Calculated properties

Within r2SCAN+rVV10, SnS-type Sn2SeTe monolayer, SnSe side up and SnTe side down (homogeneous ferroelectric switching, lattice constants fixed, s the path length over all atoms) (remark: not checked against measurements) is found to have a ΔE(s = 0 → 0.1 Å) of 7.4 meV per 4-atom cell, a ΔE(s = 0 → 0.2 Å) of 29.9 meV per 4-atom cell, a ΔE(s = 0 → 0.32 Å) of 54.0 meV per 4-atom cell, a ΔE(s = 0 → 0.42 Å) of 67.7 meV per 4-atom cell and a ΔE(s = 0 → 0.52 Å) of 71.3 meV per 4-atom cell.